Crystal	Symmetry	Method	Band gap by HSE06 [eV]
Fe3O4	I41/amd, #141	HSE06	0.65
InCrO2	R-3m, #166	HSE06	0.00
Ge2As4Te3	P-3m1, #164	HSE06	0.20
PbMn2O3(CO3)	P1, #1	HSE06	2.55